low quartz (SiO$_{2}$), N$_{\mathrm{O}}$-Ge$_{\mathrm{Si}}$, charge-state-specific ground-state geometry
functional: DD-r2SCAN
remark: not checked against measurements
relaxation volume (charge -1, Fermi level at the valence band top): 7.5 Å³
relaxation volume (charge -1, Fermi level at the conduction band bottom): -13.1 Å³
slope of the formation energy with tensile biaxial strain in the (001) plane (charge -1, Fermi level at the valence band top): -35 meV/%
slope of the formation energy with tensile strain under uniaxial stress along [100] (charge -1, Fermi level at the valence band top, minimum over orientations): -23 meV/%
slope of the formation energy with tensile strain under uniaxial stress along [100] (charge -1, Fermi level at the valence band top, maximum over orientations): -10 meV/%

In_Zn-doped MgZnO$_{2}$ (Pmc21) at 6.25% site fraction, 1.3×10²¹ In/cm³, periodically doped ordered alloy, neutral impurities, r2SCAN cell parameters from before doping, excluding SOC
functional: LAK on r2SCAN geometries
remark: the same calculation in HSE06 missed its lab check
calculated change in the band gap (undoped host with as many electrons in jellium): -0.011 eV
rise of the absorption edge (undoped host with as many electrons in jellium): 1.085 eV
optical effective mass (undoped host with as many electrons in jellium): 0.504 m_e
unscreened plasma energy (undoped host with as many electrons in jellium): 1.90 eV

amorphous ternary oxide containing gallium and zinc in a mole ratio of 2 to 1, Ga atom (bonded to 4 O; 3.52 Å from the defect) at an O vacancy holding one H (charge -1; as H on metal; the missing O was bonded to 3 Ga; nearest metals Ga at 1.7 Å, Ga at 1.8 Å, Ga at 2.2 Å, Zn at 2.9 Å and Ga at 3.1 Å)
functional: HSE06 on r2SCAN geometries
remark: such values missed their lab check; a learned potential made the glass; metals trap two of the electrons
quadrupole coupling C_Q of ⁷¹Ga: 14.4 MHz

anatase TiO$_{2}$, Y$_{\mathrm{Ti}}$-Al$_{\mathrm{Ti}}$, charge -1, spin 1/2, about Cs symmetry, nucleus: O with 1 Al at 2.03 Å, 1 Ti at 2.16 Å and 1 Y at 2.34 Å, with the most spin
functional: HSE06
remark: this charge is never the stable one
isotropic ¹⁷O hyperfine coupling a: -49.8 MHz
axial ¹⁷O hyperfine coupling b (A∥ = a + 2b): -131 MHz
quadrupole coupling eQVzz/h of ¹⁷O: -14.9 MHz
field-gradient asymmetry η: 0.33
net spin on the atom (in its Voronoi cell): 0.900 electrons
net s spin on the atom (in its PAW sphere): 0.013 electrons